Calculated properties

## Ba2Mg(BO3)2 [R-3m]
r2SCAN results
strongest Raman line: 62 cm-1
strongest Raman line percent of area: 59
strongest Raman line efficiency: 110 ×10⁻⁹ per cm per sr
total Raman efficiency: 180 ×10⁻⁹ per cm per sr
mean electronic permittivity: 3.27

## Heusler MgNi2Sn
r2SCAN results
strongest Raman line: 129 cm-1

## LaAs3O9 [C2221]
r2SCAN results
strongest Raman line: 974 cm-1
strongest Raman line percent of area: 22
strongest Raman line efficiency: 150 ×10⁻⁹ per cm per sr
total Raman efficiency: 690 ×10⁻⁹ per cm per sr
mean electronic permittivity: 3.00

## CaAs2S4 [P1]
r2SCAN+rVV10 and r2SCAN results
strongest Raman line: 272 cm-1
strongest Raman line percent of area: 22
strongest Raman line efficiency: 7400 ×10⁻⁹ per cm per sr
total Raman efficiency: 33000 ×10⁻⁹ per cm per sr
mean electronic permittivity: 7.25

## zinc germanium nitride (ZnGeN2) [I-42d]
r2SCAN results
strongest Raman line: 620 cm-1
strongest Raman line percent of area: 87
strongest Raman line efficiency: 480 ×10⁻⁹ per cm per sr
total Raman efficiency: 550 ×10⁻⁹ per cm per sr
mean electronic permittivity: 5.62

## Ba2TeO5 [C2]
r2SCAN results
strongest Raman line: 695 cm-1
strongest Raman line percent of area: 20
strongest Raman line efficiency: 86 ×10⁻⁹ per cm per sr
total Raman efficiency: 420 ×10⁻⁹ per cm per sr
mean electronic permittivity: 2.98

## Bi3ScS6 [R-3]
r2SCAN+rVV10 and r2SCAN results
strongest Raman line: 58 cm-1
strongest Raman line percent of area: 31
strongest Raman line efficiency: 7400 ×10⁻⁹ per cm per sr
total Raman efficiency: 24000 ×10⁻⁹ per cm per sr
mean electronic permittivity: 9.50

## AlB2-type ScB2 [P6/mmm]
r2SCAN results
strongest Raman line: 759 cm-1

## GaAl2P3 [Cc]
r2SCAN results
strongest Raman line: 334 cm-1
strongest Raman line percent of area: 18
strongest Raman line efficiency: 100 ×10⁻⁹ per cm per sr
total Raman efficiency: 570 ×10⁻⁹ per cm per sr
mean electronic permittivity: 7.97

## Li4Ga3Si3O12Br [P-43n]
r2SCAN results
strongest Raman line: 544 cm-1
strongest Raman line percent of area: 70
strongest Raman line efficiency: 69 ×10⁻⁹ per cm per sr
total Raman efficiency: 100 ×10⁻⁹ per cm per sr
mean electronic permittivity: 2.57

## AuPS4 [P-1]
r2SCAN+rVV10 and r2SCAN results
strongest Raman line: 345 cm-1
strongest Raman line percent of area: 31
strongest Raman line efficiency: 5000 ×10⁻⁹ per cm per sr
total Raman efficiency: 16000 ×10⁻⁹ per cm per sr
mean electronic permittivity: 5.58

## diopside-type CaMgGe2O6
r2SCAN results
strongest Raman line: 845 cm-1
strongest Raman line percent of area: 34
strongest Raman line efficiency: 110 ×10⁻⁹ per cm per sr
total Raman efficiency: 320 ×10⁻⁹ per cm per sr
mean electronic permittivity: 3.20

## LaPtSbO6 [P312]
r2SCAN results
strongest Raman line: 678 cm-1
strongest Raman line percent of area: 40
strongest Raman line efficiency: 370 ×10⁻⁹ per cm per sr
total Raman efficiency: 950 ×10⁻⁹ per cm per sr
mean electronic permittivity: 4.53

## Sr6BiAl(BO3)6 [R-3]
r2SCAN results
strongest Raman line: 946 cm-1
strongest Raman line percent of area: 18
strongest Raman line efficiency: 25 ×10⁻⁹ per cm per sr
total Raman efficiency: 140 ×10⁻⁹ per cm per sr
mean electronic permittivity: 3.18

## C4H12AgNS5 [Cc]
r2SCAN+rVV10 and r2SCAN results
strongest Raman line: 249 cm-1
strongest Raman line percent of area: 21
strongest Raman line efficiency: 560 ×10⁻⁹ per cm per sr
total Raman efficiency: 2700 ×10⁻⁹ per cm per sr
mean electronic permittivity: 3.49

## Na3RuH7 [P42/mnm]
r2SCAN results
strongest Raman line: 2082 cm-1
strongest Raman line percent of area: 38
strongest Raman line efficiency: 500 ×10⁻⁹ per cm per sr
total Raman efficiency: 1300 ×10⁻⁹ per cm per sr
mean electronic permittivity: 3.20

## MgTe2O5 [Pbcn]
r2SCAN results
strongest Raman line: 136 cm-1
strongest Raman line percent of area: 15
strongest Raman line efficiency: 570 ×10⁻⁹ per cm per sr
total Raman efficiency: 3900 ×10⁻⁹ per cm per sr
mean electronic permittivity: 4.15

## La2O2(O2) [C2/m]
r2SCAN results
strongest Raman line: 870 cm-1
strongest Raman line percent of area: 33
strongest Raman line efficiency: 300 ×10⁻⁹ per cm per sr
total Raman efficiency: 890 ×10⁻⁹ per cm per sr
mean electronic permittivity: 4.09

## t-barium tetrafluorostannate
r2SCAN+rVV10 and r2SCAN results
strongest Raman line: 50 cm-1
strongest Raman line percent of area: 23
strongest Raman line efficiency: 67 ×10⁻⁹ per cm per sr
total Raman efficiency: 290 ×10⁻⁹ per cm per sr
mean electronic permittivity: 3.10

## Li7NbO6 [R3]
r2SCAN results
strongest Raman line: 738 cm-1
strongest Raman line percent of area: 37
strongest Raman line efficiency: 92 ×10⁻⁹ per cm per sr
total Raman efficiency: 250 ×10⁻⁹ per cm per sr
mean electronic permittivity: 3.39

## BaGa2B2O7 [Cmcm]
r2SCAN results
strongest Raman line: 455 cm-1
strongest Raman line percent of area: 33
strongest Raman line efficiency: 61 ×10⁻⁹ per cm per sr
total Raman efficiency: 190 ×10⁻⁹ per cm per sr
mean electronic permittivity: 3.04

## barium selenite (BaSeO3) [P21/m]
r2SCAN results
strongest Raman line: 803 cm-1
strongest Raman line percent of area: 39
strongest Raman line efficiency: 210 ×10⁻⁹ per cm per sr
total Raman efficiency: 540 ×10⁻⁹ per cm per sr
mean electronic permittivity: 3.19

## Y2Ag2SeS3 [Cm]
r2SCAN results
strongest Raman line: 73 cm-1
strongest Raman line percent of area: 12
strongest Raman line efficiency: 190 ×10⁻⁹ per cm per sr
total Raman efficiency: 1600 ×10⁻⁹ per cm per sr
mean electronic permittivity: 7.17

## BaAu2GeSe2S2 [C2]
r2SCAN+rVV10 and r2SCAN results
strongest Raman line: 235 cm-1
strongest Raman line percent of area: 32
strongest Raman line efficiency: 4700 ×10⁻⁹ per cm per sr
total Raman efficiency: 15000 ×10⁻⁹ per cm per sr
mean electronic permittivity: 6.81